Computed values

Compound	Symmetry	System	Theory	Remark	Result
SrLaRu2Ge2	P4mm	Ga substituting for Ge (site 1 of 2), 1 in 8	optB88-vdW	-	electronic density of states near the Fermi level (within about 0.4 eV) 0.631 states/eV per atom
Ga4AgCa	C2/m, #12	(110)-oriented surface, 5.1 Å thick film	DFT (PBEsol)	doubtful	electronic density of states near the Fermi level (within about 0.2 eV) 0.423 states/eV per atom
ordered Hf0.75Ti0.25S0.25Se1.75	P3m1, #156	-	B3PW91	-	calculated max. energy gap near EF 1.114 eV; calculated occupied-unoccupied gap 1.114 eV
Pd2Co3	P-6m2, #187	iridium on the cobalt site (site 2 of 4), 16.7% Ir-doped	r2SCAN meta-GGA	-	lattice parameter along the a axis 2.660 Å; lattice constant c 21.20 Å; mean dopant–neighbour distance over the 12 closest atoms 2.714 Å; change in average atomic volume 2.410 %
RhMgRbCl6	P312, #149	(11-20)-oriented surface, 9.4 Å thick film	r2SCAN meta-GGA	-	VBM depth below vacuum 6.93 eV
CuPt3	-	(110) surface slab, ≈10-Å-thick layer, film plane {100} in the underlying cubic frame	HSE06 hybrid DFT	-	vacuum work function 5.51 eV
Ti4Ru	R-3m	(10-10) surface, 6.4 Å film	r2SCAN meta-GGA	-	average nearest-neighbor distance ⟨dNN⟩ 2.535 Å; film thickness t from the outermost nuclear positions 5.211 Å; shortest interatomic distance d_min 2.392 Å
PdK2S2	Pbam, #55	-	DFT-LDA	-	me* 0.73 m0
ordered Zr0.25Ti0.75Zn2	P3m1, #156	-	SOGGA11	-	electronic density of states near the Fermi level (within about 0.4 eV) 0.769 states/eV per atom; spin polarization P close to the Fermi level -6.72 %; maximum site-projected spin moment 0.913 μ_B
Al3Rh2Ru	P4/mmm, #123	neutral boron in an interstitial position, vs. pure elements, 24 atoms/cell	optB86b-vdW	doubtful: it includes the strain energy of another functional's geometry	formation enthalpy 2.30 eV
AgPt2	-	(11-20) surface slab, approx. thickness: 12 Å, orientation: {110} (parent cubic basis), substitution: Au for outermost Ag	r2SCAN meta-GGA	-	vacuum work function 5.21 eV
RuNbN	P4/nmm, #129	-	HSE06 hybrid DFT	-	electronic density of states near the Fermi level (within about 0.4 eV) 0.313 states/eV per atom; modulus of rigidity (Hill average) 180.7 GPa; VRH Young's modulus 455.3 GPa; second-order elastic constant C11 583.9 GPa; second-order elastic constant C12 264.7 GPa; second-order elastic constant C13 167.7 GPa